First-principles data

DFT-r2SCAN gives an AlLu electrode on a-Al₂O₃ (remark: a learned potential made the glass; this method failed a lab check: effective work function on HfO₂) an effective workfunction Φ_eff of 3.542 eV.

DFT-r2SCAN gives crystalline ScTiN2 on amorphous HfO2 with 4.5 O/nm² between them (remark: a learned potential made the glass; this method failed its lab check) an effective workfunction Φ_eff of 5.061 eV.

DFT-r2SCAN gives a largely disordered Al₃Lu electrode on a-HfO₂, with 4.5 interfacial O atoms per nm² (remark: a learned potential made the glass; this method failed its lab check) an effective workfunction Φ_eff of 3.588 eV.

DFT-r2SCAN gives a crystalline Mo electrode on a-Al₂O₃ (remark: a learned potential made the glass; this method failed its lab check) an effective workfunction Φ_eff of 4.334 eV.

DFT-r2SCAN gives a Ru₃Ta electrode on a-HfO₂ (remark: a learned potential made the glass; this method failed a lab check: effective work function on HfO₂) an effective workfunction Φ_eff of 4.153 eV.

DFT-r2SCAN gives a largely disordered Zr₃Ni electrode on a-Al₂O₃, with 2 interfacial O atoms per nm² (remark: a learned potential made the glass; this method failed its lab check) an effective workfunction Φ_eff of 3.225 eV.

DFT-r2SCAN predicts that crystalline MoNbC2 on amorphous ZrO2 (remark: a learned potential made the glass; this method failed its lab check) has an effective workfunction Φ_eff of 4.122 eV.

DFT-r2SCAN gives a Ta₃Sc electrode on a-Al₂O₃ (remark: a learned potential made the glass; this method failed a lab check: effective work function on HfO₂) an effective workfunction Φ_eff of 3.539 eV.

DFT-r2SCAN predicts that a crystalline NbTa electrode on a-Al₂O₃, with 7 interfacial O atoms per nm² (remark: a learned potential made the glass; this method failed its lab check) has an effective workfunction Φ_eff of 4.199 eV.

DFT-r2SCAN predicts that a crystalline Ni electrode on a-Al₂O₃ (remark: a learned potential made the glass; this method failed its lab check) has an effective workfunction Φ_eff of 4.856 eV.

DFT-r2SCAN gives a crystalline Hf₃MoC₄ electrode on a-Al₂O₃, with 4.5 interfacial O atoms per nm² (remark: a learned potential made the glass; this method failed its lab check) an effective workfunction Φ_eff of 3.969 eV.

DFT-r2SCAN predicts that a crystalline HfTaC₂ electrode on a-HfSiO₄ (remark: a learned potential made the glass; this method failed its lab check) has an effective workfunction Φ_eff of 4.238 eV.